DFT results

Q: What does B2GP-PLYP-D3(BJ)//ωB97X-D3(BJ) give for the gas-phase dissociative electron attachment e⁻ + SeBr(NH2) → Se(NH2) + Br⁻ (remark: not checked against measurements)?
A: The thermodynamic energy threshold E_thr at 0 K is -1.19 eV.

Q: What does r2SCAN-D4//ωB97X-D3(BJ) give for the dissociative attachment of a free electron to TaCl₅(NH₃) (gas phase, products TaCl₄(NH₃)⁻ and Cl) (remark: not checked against measurements)?
A: The thermodynamic energy threshold E_thr at 0 K is 2.49 eV.

Task: estimate the PBE0-D3(BJ)//ωB97X-D3(BJ) result for Cl⁻ production by DEA to gas-phase NiClBr with NiBr as the neutral fragment (remark: not checked against measurements).
Answer: thermodynamic energy threshold E_thr at 0 K 0.29 eV

Q: What does ωB97M-V//ωB97X-D3(BJ) give for the dissociative attachment of a free electron to CF₃I (gas phase, products CF₃⁻ and I) (remark: not checked against measurements)?
A: The thermodynamic energy threshold E_thr at 0 K is 0.43 eV.

Task: estimate the B2GP-PLYP-D3(BJ)//ωB97X-D3(BJ) result for the gas-phase DI process e⁻ + Nb(SH)₅ → 2e⁻ + Nb(SH)₄⁺ + SH (remark: not checked against measurements).
Answer: thermodynamic energy threshold E_thr at 0 K 9.33 eV

Q: What does PBE0-D3(BJ)//ωB97X-D3(BJ) give for the dissociative attachment of a free electron to TiClI (gas phase, products TiCl⁻ and I) (remark: not checked against measurements)?
A: The thermodynamic energy threshold E_thr at 0 K is 2.59 eV.

Task: estimate the B2GP-PLYP-D3(BJ)//ωB97X-D3(BJ) result for the gas-phase dissociative ionization e⁻ + InEt3 → InEt2⁺ + C2H5 + 2 e⁻ (remark: not checked against measurements).
Answer: thermodynamic energy threshold E_thr at 0 K 8.01 eV

Task: estimate the B2GP-PLYP-D3(BJ)//ωB97X-D3(BJ) result for the gas-phase dissociative electron attachment e⁻ + SnH(OMe)3 → Sn(OMe)3 + H⁻ (remark: not checked against measurements).
Answer: thermodynamic energy threshold E_thr at 0 K 2.39 eV

Task: estimate the B2GP-PLYP-D3(BJ)//ωB97X-D3(BJ) result for the gas-phase dissociative electron attachment e⁻ + MoCl4(NEtMe) → MoCl3(NEtMe)⁻ + Cl (remark: not checked against measurements).
Answer: thermodynamic energy threshold E_thr at 0 K 0.51 eV

Q: What does PBE0-D3(BJ)//ωB97X-D3(BJ) give for the gas-phase dissociative ionization e⁻ + SnHMe2 → SnHMe + CH3⁺ + 2 e⁻ (remark: not checked against measurements)?
A: The thermodynamic energy threshold E_thr at 0 K is 11.73 eV.

Q: What does r2SCAN-D4//ωB97X-D3(BJ) give for the gas-phase dissociative electron attachment e⁻ + FeMe2 → FeMe⁻ + CH3 (remark: not checked against measurements)?
A: The thermodynamic energy threshold E_thr at 0 K is 1.46 eV.

Q: What does PBE0-D3(BJ)//ωB97X-D3(BJ) give for the gas-phase ion-pair formation e⁻ + ReO2(NMe2) → ReO(NMe2)⁺ + O⁻ + e⁻ (remark: not checked against measurements)?
A: The thermodynamic energy threshold E_thr at 0 K is 12.99 eV.

Q: What does CCSD(T)//ωB97X-D3(BJ) give for the gas-phase dissociative electron attachment e⁻ + PCl2(OiPr) → PCl(OiPr)⁻ + Cl (remark: not checked against measurements)?
A: The thermodynamic energy threshold E_thr at 0 K is 2.43 eV.

Q: What does ωB97M-V//ωB97X-D3(BJ) give for the gas-phase dissociative ionization e⁻ + AlHMe → AlMe + H⁺ + 2 e⁻ (remark: not checked against measurements)?
A: The thermodynamic energy threshold E_thr at 0 K is 15.29 eV.

Q: What does r2SCAN-D4//ωB97X-D3(BJ) give for the dissociative attachment of a free electron to SiHFBrI (gas phase, products SiFBrI⁻ and H) (remark: not checked against measurements)?
A: The thermodynamic energy threshold E_thr at 0 K is 0.75 eV.

Q: What does r2SCAN-D4//ωB97X-D3(BJ) give for the gas-phase dissociative ionization e⁻ + ReO2Cl3 → ReOCl3 + O⁺ + 2 e⁻ (remark: not checked against measurements)?
A: The thermodynamic energy threshold E_thr at 0 K is 18.62 eV.